* GaN(0001), with NH2 on three in four of the top Ga atoms and NH3 on the rest, after adsorbing 3.8 HF per nm², 1.05 nm² cell: r2SCAN+rVV10 (remark: from a provisional projection; the polar slab has an unscreened field) ⟨ICOHP⟩ of H–N bonds, added H bound to 1 N -8.81 eV, mean ICOBI per H–N bond, added H with 1 N neighbours 0.90